Crystal & Space group & Functional & Result \\
\hline
ZrV$_{3}$N$_{4}$ (zirconium vanadium nitride) & Pm-3m, cubic & MACE-MPA-0 (machine-learned potential) & volume 9.7 Å³ per atom \\
Pb$_{3}$CdTe$_{4}$ (lead cadmium telluride) & Imma, orthorhombic & PET-OMAD-S (machine-learned potential) & energy of formation -0.33 eV per atom \\